## ZnSnS3 (R-3)
HSE06 results
volume: 23.1 Å³ per atom

## GaAlN2 (C2/m, monoclinic)
PET-OMAD-S+D3(BJ) (machine-learned potential) results
shear modulus (Hill average): 109.1 GPa
Young's modulus (Hill average): 257.4 GPa
Poisson's ratio (Hill average): 0.180
longitudinal speed of sound in a polycrystal: 7.864 km/s
transverse speed of sound in a polycrystal: 4.912 km/s
elastic Debye temperature: 714.7 K

## Hf3PbO (Cmcm, orthorhombic)
OFR2 results
volume: 17.8 Å³ per atom

## CoNi3SiGe (P3m1), at 6 GPa
r2SCAN results
change in volume: -2.574 %